r²SCAN+rVV10 predicts that HfCl4 adsorbed on Si-CH3-terminated a-SiO2 (4.1 Si-CH3 nm⁻²) (adsorbed as the whole molecule, 0.69 per square nanometre) (remark: one small patch, and a learned potential made the glass; at best metastable, as a reacted form is lower in r2SCAN+rVV10) has a deformation energy of the surface of 0.30 eV, a deformation energy of the adsorbate of 0.94 eV, an interaction energy of the deformed adsorbate and surface of -2.17 eV, a nonlocal dispersion term of the adsorption energy of -0.43 eV, a zero-point energy change on adsorption of 0.02 eV and a highest harmonic wavenumber of the adsorbate of 370 cm-1.
r²SCAN+rVV10 gives TaCl5(ads) on surface-fluorinated α-phase Al2O3(0001) with 15.3 bridging F per 100 Å² (adsorbed as the whole molecule, 0.73 per square nanometre) a deformation energy of the surface of 0.00 eV, a deformation energy of the adsorbate of 0.09 eV, an interaction energy of the deformed adsorbate and surface of -0.47 eV, a nonlocal dispersion term of the adsorption energy of -0.37 eV, a zero-point energy change on adsorption of 0.01 eV and a highest harmonic wavenumber of the adsorbate of 428 cm-1.